Simulation summary

compound & space group & system & functional & remark & result \\
\hline
alpha-quartz GeO$_{2}$ & P3$_{1}$21, trigonal & vacancy–vacancy complex (V$_{\mathrm{O}}$–V$_{\mathrm{O}}$), charge +1, spin 1/2, about C1 symmetry, nucleus: Ge with 3 O at 1.76 to 1.77 Å and 1 Ge at 2.56 Å, 2.56 Å from the atom with the most spin & DFT-HSE06 & this charge is never the stable one & e²qQ/h of ⁷³Ge 24.6 MHz; EFG asymmetry parameter η 0.64; Voronoi spin population of the atom 0.182 electrons; net s-electron spin within the atom's projector augmented-wave sphere 0.073 electrons; l = 1 component of the spin population in the atom's PAW sphere 0.068 electrons; atomic d spin population ρ$_{d}$ (PAW sphere) 0.003 electrons \\
α-quartz SiO$_{2}$ & - & Si-site Ge, charge -1, spin 1/2, about C1 symmetry, nucleus: Ge with 4 O at 1.80 to 1.92 Å, part of the defect and with the most spin & r2SCAN on HSE06 geometries & a lower, rearranged state exists & e²qQ/h of ⁷³Ge 34.5 MHz; Voronoi spin population of the atom 0.446 electrons \\
β-Si$_{3}$N$_{4}$ & - & O–Ge complex (O$_{\mathrm{N}}$–Ge$_{\mathrm{Si}}$), charge 0, spin 1/2, on the N site with 3 Si at a mean 1.73 Å, about Cs symmetry, nucleus: Ge with 3 N at 1.84 to 1.86 Å, part of the defect and with the most spin & DD-PBE0 on HSE06 geometries & this charge is never the stable one & e²qQ/h of ⁷³Ge 6.47 MHz; Voronoi spin population of the atom 0.527 electrons \\